Computed values

an isolated slab with 3 metal-atom layers built from bulk antipolar Pbca Hf0.5Zr0.5O2 in the (011) orientation (indices based on a 10.0 × 5.2 × 5.1 Å unit cell, layered Hf/Zr ordering, bare surfaces) was studied in HSE06 on r²SCAN+rVV10 geometries (remark: not checked against measurements; the film left that phase as it relaxed, and what it became depends on the search), where its surface excess energy per unit area relative to the parent crystal, averaged over both sides equals 1.327 J m⁻², its ΔE_tot w.r.t. the bulk P21/c phase equals 1063.1 meV per cation and its absolute vacuum-level difference between the two surfaces equals 0.67 eV.
Within LDA on r²SCAN+rVV10 geometries, a free-standing (101) slab of polar orthorhombic (Pca21) HfO2 with 8 cation layers (polar axis along c, 5 H2O adsorbed on each surface per 36 Å² cell) (remark: not checked against measurements; includes the effect of the field from its faces' net charge; it may have no barrier to the lower form; only metastable) is found to have a surface excess energy per unit area relative to the parent crystal and gaseous H2O at 0 K, averaged over both sides of -1.216 J m⁻² and a relative energy (references: bulk monoclinic P21/c and free H2O, 0 K) of -296.6 meV per cation.